Formula, Symmetry, Case, Theory, Remark, Theoretical energy gap [eV]
PbSe4Zn2, No. 82, in the Zn2SnSe4 lattice, evGW@r2SCAN, -, 0.89
D022 Al3V, -, -, HSEsol, -, 0.00
HfPtSe8Zr2, No. 12, -, GW (G0W0 from PBEsol), -, 0.82
ordered Mg0.4Zn0.6Se0.6Te0.4, No. 160, P = 1 GPa, SOGGA, -, 0.44
Ba2LaNbO6, No. 12, -3% strain applied along the [010] axis, B1WC, -, 4.53
CaLaIrZn, Amm2, -1.5% uniaxial strain along [001], HSEsol+SOC, -, 0.00
PdHF6, C2/m, -1.5% biaxial strain in the (001) plane, rev-vdW-DF2, -, 0.00
C4H12Br4FeP, F-43m, -, HSE06+D3, -, 3.22
AuCu2GaHf4, No. 166, -, HSEsol, -, 0.00
Ba2Bi2O7, No. 12, -2.4% isotropic strain within the (010) plane, GW (G0W0 from r2SCAN), -, 2.96
InNiPd4, No. 65, P = 3 GPa, HISS, doubtful: it relaxed to a cell whose proportions differ from the given one's by over 8%, 0.00
Ba2O6TiW, No. 225, -, PBEsol, -, 0.00